Calculated properties

Compound  Case  Method  Remark  Result
a 6-layer stack of MoS2 in AbA BcB CaC BcB AbA BcB stacking  sites lettered from the bottom, anions in capitals  DFT-LDA  not checked against measurements  mean electrostatic potential at layer 2's atoms minus layer 1's (from the bottom) -68.9 mV; mean electrostatic potential at layer 3's atoms minus layer 2's (from the bottom) -80.9 mV; mean electrostatic potential at layer 4's atoms minus layer 3's (from the bottom) 80.5 mV; mean electrostatic potential at layer 5's atoms minus layer 4's (from the bottom) 81.6 mV; mean electrostatic potential at layer 6's atoms minus layer 5's (from the bottom) -95.0 mV
4-layer GaSe stack with AbbA BaaB AbbA BaaB stacking  stacking written from the bottom layer up, anion sites capitalized  DFT-LDA  not checked against measurements  mean electrostatic potential at layer 2's atoms minus layer 1's (from the bottom) 10.3 mV; mean electrostatic potential at layer 3's atoms minus layer 2's (from the bottom) 0.0 mV; mean electrostatic potential at layer 4's atoms minus layer 3's (from the bottom) -10.3 mV
5-layer stack of H-MoTe2 in AbA BcB AbA BcB CaC stacking  stacking written from the bottom layer up, anion sites capitalized  rev-vdW-DF2 with spin-orbit coupling  not checked against measurements  mean electrostatic potential at layer 2's atoms minus layer 1's (from the bottom) -45.2 mV; mean electrostatic potential at layer 3's atoms minus layer 2's (from the bottom) 51.8 mV; mean electrostatic potential at layer 4's atoms minus layer 3's (from the bottom) -56.4 mV; mean electrostatic potential at layer 5's atoms minus layer 4's (from the bottom) -65.6 mV